Calculated properties

monoclinic Nb3VCo2Si4 (niobium vanadium cobalt silicide) [C2, monoclinic] was studied in N12, where its density of electronic states g(E) within roughly 0.2 eV on either side of the Fermi level equals 0.699 states/eV per atom. monoclinic Au-Pb compound AuPb [P21/m, monoclinic] (in the AuSn lattice) was studied in rMS-RPBEl, where its density of electronic states g(E) within roughly 0.2 eV on either side of the Fermi level equals 0.366 states/eV per atom and its ⟨v_F⟩ equals 9.791 10⁵ m/s. Within GGA-PBEsol, hexagonal TlCuO2 (thallium copper oxide) [P63/mmc, hexagonal] (biaxial ε_∥ = +3%, (0001) plane) (remark: doubtful: the average over energy may be far from the value at the Fermi level itself, and can even change the other way) is found to have a density of electronic states g(E) within roughly 0.2 eV on either side of the Fermi level of 0.655 states/eV per atom. hexagonal Ti2VRuN4 (titanium vanadium ruthenium nitride) [P-6m2, hexagonal] (in the Ti2ZrRuN4 lattice) was studied in r²SCAN+D3(BJ)-ATM, where its density of electronic states g(E) within roughly 0.2 eV on either side of the Fermi level equals 0.495 states/eV per atom. orthorhombic Co-Pt-Ni-Al compound Co2PtNi2Al3 [Pmm2, orthorhombic] was studied in GGA-PBEsol, where its density of electronic states g(E) within roughly 0.2 eV on either side of the Fermi level equals 0.596 states/eV per atom. tetragonal Mn-Co-Pt-Ni compound MnCo2PtNi4 [P4/mmm, tetragonal] was studied in r²SCAN, where its density of electronic states g(E) within roughly 0.2 eV on either side of the Fermi level equals 0.693 states/eV per atom, its spin polarization near the Fermi level equals -52.29 %, its maximum atom-resolved spin moment equals 3.567 μ_B and its orbital magnetic moment μ_L of the most magnetic species equals 0.012 μ_B. Within vdW-DF-cx, La2Pd2Au3 [C2/m] (+0.75% biaxial strain in the (010) plane) is found to have a density of electronic states g(E) within roughly 0.2 eV on either side of the Fermi level of 0.444 states/eV per atom. Within r²SCAN+SOC, tetragonal Fe-Pt-Ni compound FePt2Ni [P4/mmm, tetragonal] (applied [110]–[001] shear of +2.25%) is found to have a density of electronic states g(E) within roughly 0.2 eV on either side of the Fermi level of 0.599 states/eV per atom, a maximum atom-resolved spin moment of 3.432 μ_B and a largest single-atom μ_orb (magnitude) of 0.084 μ_B. Within SCAN+rVV10, tetragonal Ag-Cu-Bi compound AgCuBi [I4/mmm, tetragonal] (ε_[100] = -1.2%, uniaxial) is found to have a density of electronic states g(E) within roughly 0.2 eV on either side of the Fermi level of 0.405 states/eV per atom, an E_strain of 0.695 meV per atom and a uniaxial tensile stress (negative in compression) of -0.917 GPa. orthorhombic Nb-Ru-Co-Pt compound NbRuCoPt [Pmmm, orthorhombic] was studied in HSE, where its density of electronic states g(E) within roughly 0.2 eV on either side of the Fermi level equals 0.276 states/eV per atom and its ⟨v_F⟩ equals 6.750 10⁵ m/s. hexagonal Sn2GePb [P-6m2, hexagonal] was studied in GGA-PBEsol, where its density of electronic states g(E) within roughly 0.2 eV on either side of the Fermi level equals 0.194 states/eV per atom. Within r²SCAN, cubic KNbS3 (potassium niobium sulfide) [Pm-3m, cubic] is found to have a density of electronic states g(E) within roughly 0.2 eV on either side of the Fermi level of 0.381 states/eV per atom. Within GGA-PBEsol, trigonal TiNi2Si6 (titanium nickel silicide) [P-3m1, trigonal] is found to have a density of electronic states g(E) within roughly 0.2 eV on either side of the Fermi level of 0.401 states/eV per atom. Within GGA-PBEsol, monoclinic Co-Pt-Ni-Al compound Co2Pt2NiAl [C2/m, monoclinic] (ε_[001] = -1.5%, uniaxial) is found to have a density of electronic states g(E) within roughly 0.2 eV on either side of the Fermi level of 1.078 states/eV per atom, a spin polarization near the Fermi level of -56.23 %, a maximum atom-resolved spin moment of 1.480 μ_B, an E_strain of 2.447 meV per atom and a uniaxial tensile stress (negative in compression) of -4.230 GPa. Within GGA-PBEsol, rhombohedral Ti2Cr2C3 (titanium chromium carbide) [R3m, rhombohedral] is found to have a density of electronic states g(E) within roughly 0.2 eV on either side of the Fermi level of 0.690 states/eV per atom, a spin polarization near the Fermi level of 9.99 % and a maximum atom-resolved spin moment of 0.231 μ_B. orthorhombic UFeS3 (uranium iron sulfide) [Cmcm, orthorhombic] was studied in DFT-LDA, where its density of electronic states g(E) within roughly 0.2 eV on either side of the Fermi level equals 1.344 states/eV per atom, its spin polarization near the Fermi level equals 84.42 % and its maximum atom-resolved spin moment equals 1.550 μ_B. Within vdW-DF-cx, monoclinic Hf-Au-Hg compound HfAu4Hg [C2/m, monoclinic] is found to have a density of electronic states g(E) within roughly 0.2 eV on either side of the Fermi level of 0.334 states/eV per atom. Within r²SCAN+D3(BJ), tetragonal Sr-Mg-Ag compound SrMg2Ag4 [I4/mmm, tetragonal] (ε_[110] = +3%, uniaxial) (remark: doubtful) is found to have a density of electronic states g(E) within roughly 0.2 eV on either side of the Fermi level of 0.333 states/eV per atom. Within optPBE-vdW, tetragonal Ir-Ag compound Ir8Ag [I4/mmm, tetragonal] is found to have a density of electronic states g(E) within roughly 0.2 eV on either side of the Fermi level of 1.246 states/eV per atom. Within GGA-PBEsol, monoclinic Ti-Co compound TiCo5 [Cm, monoclinic] (biaxial ε_∥ = +0.75%, (010) plane) is found to have a density of electronic states g(E) within roughly 0.2 eV on either side of the Fermi level of 0.962 states/eV per atom, a spin polarization near the Fermi level of -28.18 %, a maximum atom-resolved spin moment of 1.292 μ_B, an E_strain of 1.191 meV per atom and a mean in-plane stress (negative in compression) of 2.410 GPa. Within rMS-RPBEl, orthorhombic Mn-Fe-Ga compound Mn2Fe3Ga3 [Pmmm, orthorhombic] is found to have a density of electronic states g(E) within roughly 0.2 eV on either side of the Fermi level of 0.527 states/eV per atom, a spin polarization near the Fermi level of -23.65 % and a maximum atom-resolved spin moment of 2.978 μ_B. Within OFR2, orthorhombic Zr-Nb-Ru-Co compound ZrNbRu2Co2 [Imm2, orthorhombic] (in the TiNbRu2Co2 lattice) is found to have a density of electronic states g(E) within roughly 0.2 eV on either side of the Fermi level of 1.102 states/eV per atom. cubic Ba2LaCoO6 (barium lanthanum cobalt oxide) [Fm-3m, cubic] ((001) biaxial strain, ε_∥ = +2%, ε_⊥ = 0) was studied in GAM (remark: doubtful: this method may have relaxed the cell to another structure than the given one), where its density of electronic states g(E) within roughly 0.2 eV on either side of the Fermi level equals 0.573 states/eV per atom, its spin polarization near the Fermi level equals -93.26 %, its E_strain equals 5.013 meV per atom and its mean in-plane stress (negative in compression) equals 2.834 GPa. hexagonal V3Hf3GeSi2 [P-62m, hexagonal] was studied in LAK, where its density of electronic states g(E) within roughly 0.2 eV on either side of the Fermi level equals 0.588 states/eV per atom.